First-principles data

* (101) surface of α-cristobalite SiO<sub>2</sub> with 4.9 Q³ silanols/nm², band of the antisymmetric C-H stretch of CH3 bonded to Al (2 modes per cell) at the reacting site after the step O-SiMe3* + AlMe2(OiPr) → O-AlMe(OiPr)* + SiMe4 (earlier: SiMe3(NMe2) binds at O-H and loses NMe2 as HNMe2), cell area 1.6 nm²: rev-vdW-DF2 (remark: such values missed their lab check in r2SCAN+rVV10; the product may have lower forms) harmonic vibrational frequency (intensity-weighted average) 2997 1/cm